Ca2PRh3 in R-3m, Rh_Ca^× center, 24-atom cell, from the pure elements by PET-MAD-S 1.6 (machine-learned potential) → formation energy E_f 2.26 eV
CaCu2Zr in P4/mmm, v_Cu^× center, 32-atom cell, from the pure elements by vdW-DF2 (remark: doubtful: it includes the strain energy of another functional's geometry) → formation energy E_f 0.89 eV
HfNTi in P3m1, Ti_i^× center, 27-atom cell, from the pure elements by LDA (remark: doubtful: it includes the strain energy of another functional's geometry) → formation energy E_f 2.67 eV
ordered Ta0.5Nb0.5W in Fm-3m, v_Ta^× center, 32-atom cell, from the pure elements by r²SCAN → formation energy E_f 5.17 eV
La8Sb5Te in I-4, neutral Sb vacancy (site 1 of 2), 28-atom cell, from the pure elements by r²SCAN → formation energy E_f 4.09 eV
CaPPt3 in C2/m, v_Ca^× center, 30-atom cell, from the pure elements by r²SCAN → formation energy E_f 3.99 eV
Fe2CoSnN in P4/mmm, neutral Co vacancy, 30-atom cell, from the pure elements by PET-OMat-S (machine-learned potential) → formation energy E_f -0.01 eV
CuFe2Ni9 in P4/mmm, Cu_Fe^× center, 48-atom cell, from the pure elements by MACE-MPA-0 (machine-learned potential) → formation energy E_f 0.52 eV
Co3NiSi8 in C2/m, v_Si^× center (site 4 of 4), 36-atom cell, from the pure elements by GGA-PBEsol → formation energy E_f 2.31 eV
BiPd12Sn3 in P4/mmm, Pd_Sn^× center (site 2 of 2), 32-atom cell, from the pure elements by GGA-PBEsol → formation energy E_f 2.16 eV
LaPd6Cu6 in C2/m, neutral Pd vacancy (site 3 of 3), 26-atom cell, from the pure elements by r²SCAN → formation energy E_f 1.69 eV
NNb3Si in Cmcm, v_N^× center, 30-atom cell, from the pure elements by HSE06 (remark: doubtful: it includes the strain energy of another functional's geometry) → formation energy E_f 2.32 eV
CuSb5Ti10 in C2, v_Ti^× center (6-fold site), 32-atom cell, from the pure elements by optPBE-vdW (remark: doubtful: it includes the strain energy of another functional's geometry) → formation energy E_f 1.31 eV
AgCa2Ga6Sn in P-4m2, Sn_Ga^× center (site 3 of 4), 30-atom cell, from the pure elements by SG4 (remark: doubtful: it includes the strain energy of another functional's geometry) → formation energy E_f 0.52 eV
MnO2 in Pnnm, O_i^× center, 24-atom cell, O-rich by BEEF-vdW (remark: doubtful: it includes the strain energy of another functional's geometry) → formation energy E_f 3.89 eV
AlGaNiRu in Pmmm, Ru_Ni^× center, 32-atom cell, from the pure elements by r2SCAN+rVV10 → formation energy E_f -0.08 eV
Ba2In4SnZn3 in P-4m2, v_In^× center (site 1 of 3), 30-atom cell, from the pure elements by HSE06 (remark: doubtful: it includes the strain energy of another functional's geometry) → formation energy E_f 1.30 eV
Mo4S8Se2Ti, Ti_Mo^× center (site 2 of 4) in a sheet, 30-atom cell, from the pure elements by GGA-PBEsol → formation energy E_f -0.49 eV
Ba2SrBr6 in P31m, neutral Sr interstitial, 27-atom cell, from the pure elements by vdW-DF-cx (remark: doubtful) → formation energy E_f 2.29 eV
Al3As2GaP2 in Amm2, v_As^× center, 32-atom cell, from the pure elements by GGA-PBEsol → formation energy E_f 3.62 eV
ordered CdS0.8Se0.2 in I-4, v_S^× center, 30-atom cell, from the pure elements by HSE06 (remark: doubtful: it includes the strain energy of another functional's geometry) → formation energy E_f 2.92 eV
Mg3Zn8Al in Cm, neutral Al-on-Zn antisite (site 2 of 4), 36-atom cell, from the pure elements by PET-OMAD-S (machine-learned potential) → formation energy E_f 0.29 eV
Al4Ca2CuPd in Amm2, v_Pd^× center, 32-atom cell, from the pure elements by AM05 (remark: doubtful: it includes the strain energy of another functional's geometry) → formation energy E_f 2.80 eV
CaGe2 in P-3m1, v_Ca^× center (8-fold site), 36-atom cell, Ge-rich by GGA-PBEsol → formation energy E_f 1.13 eV
Sr3Zn11 in C2/m, neutral O interstitial, 28-atom cell, Sr-rich by r²SCAN → formation energy E_f -3.60 eV
CrIr5Mo2 in Amm2, v_Cr^× center, 32-atom cell, from the pure elements by HSE06 (remark: doubtful: it includes the strain energy of another functional's geometry) → formation energy E_f 1.57 eV
Cu5Pt in Cm, v_Cu^× center (site 3 of 5), 36-atom cell, Cu-rich by r2SCAN+SOC (remark: doubtful: it includes the strain energy of another functional's geometry) → formation energy E_f 1.13 eV
Ag4CaLaMg2 in R-3m, Ag_Ca^× center, 32-atom cell, from the pure elements by HSE06 (remark: doubtful: it includes the strain energy of another functional's geometry) → formation energy E_f 0.72 eV
ordered Ge0.5Si5.5C in Cm, v_C^× center (site 1 of 2), 28-atom cell, from the pure elements by GGA-PBEsol (remark: doubtful: a label or description may not fit the structure that was computed) → formation energy E_f 0.48 eV
BaO6OsTe in P312, Ba_i^× center, 27-atom cell, from the pure elements by SevenNet-0 (machine-learned potential) → formation energy E_f -2.12 eV
Al7As7InSb in Cm, v_As^× center (site 7 of 7), 48-atom cell, from the pure elements by GGA-PBEsol (remark: doubtful) → formation energy E_f 3.79 eV
AsO6PbPt in P312, Pt_i^× center, 27-atom cell, from the pure elements by HSE06 (remark: doubtful: it includes the strain energy of another functional's geometry) → formation energy E_f 1.65 eV